DFT results

a-InGaO (In:Ga = 1:1), O atom (of those within 4 Å) whose 1s level changes most at an O vacancy (charge 0) / r2SCAN with half a core hole (remark: such values missed their lab check; a learned potential made the glass; some sites may ionize in a larger cell; some sites aren't minima in HSE06; some sites include a lasting rearrangement of the glass) / shift of the centroid of the O K-edge absorption (relative to the same atom without the defect, mean over 32 sites): -0.17 eV / shift of the centroid of the O K-edge absorption (relative to the same atom without the defect, lowest of 32 sites): -0.71 eV / shift of the centroid of the O K-edge absorption (relative to the same atom without the defect, highest of 32 sites): 0.30 eV / scatter (1σ) of the shift of the centroid of the O K-edge absorption (over 32 sites): 0.25 eV / shift of the centroid of the O K-edge absorption (relative to the same atom without the defect, mean over the 5 sites where it's bonded to 3 Ga): -0.24 eV / shift of the centroid of the O K-edge absorption (relative to the same atom without the defect, mean over the 11 sites where it's bonded to 2 In and 1 Ga): -0.17 eV
amorphous In2O3, hydroxyl's O at interstitial H (charge +1) / r2SCAN with half a core hole (remark: such values missed their lab check; a learned potential made the glass; some sites aren't minima in HSE06; some sites include a lasting rearrangement of the glass) / shift of the centroid of the O K-edge absorption (relative to the same atom without the defect, mean over 29 sites): 1.56 eV / shift of the centroid of the O K-edge absorption (relative to the same atom without the defect, lowest of 29 sites): 1.15 eV / shift of the centroid of the O K-edge absorption (relative to the same atom without the defect, highest of 29 sites): 2.20 eV / scatter (1σ) of the shift of the centroid of the O K-edge absorption (over 29 sites): 0.23 eV / shift of the centroid of the O K-edge absorption (relative to the same atom without the defect, mean over the 6 sites where it's bonded to 2 In): 1.66 eV / shift of the centroid of the O K-edge absorption (relative to the same atom without the defect, mean over the 22 sites where it's bonded to 3 In): 1.53 eV